DFT results

magnesium aluminium oxide spinel [Fd3̄m, #227], substitutional F impurity at the O site (FO)
functional: DD-RSH-CAM
remark: this charge state isn't settled
nearest-neighbour F–Mg distance, charge state +1: 1.98 Å
off-center distance of the F dopant, charge state +1: 0.12 Å
nearest-neighbour F–Mg distance, charge state -1: 1.88 Å
off-center distance of the F dopant, charge state -1: 1.26 Å